Calculated properties

[GGA-PBEsol] orthorhombic Al₅Ti₃ in Pmmm, neutral V_Al (site 2 of 4), 32 atoms per supercell: near-Fermi-level density of states (DOS, window half-width ≈ 0.4 eV) = 0.636 states/eV per atom
[PBE+D3(BJ)] trigonal WNbSe₃Te in P3m1, neutral V_Se (site 2 of 3), 24-atom supercell, elemental reference states: E_form = 2.7 eV
[PET-MAD-S 1.6 (machine-learned potential)] rhombohedral TaZrCN in R3m, neutral V_N, 28-atom supercell, elemental reference states: E_form = 2.4 eV
[r²SCAN] orthorhombic ordered AlSe₀.₅S₀.₅ in Pmn2₁ (remark: doubtful: it includes the strain energy of another functional's geometry): ΔHf = -0.9 eV atom⁻¹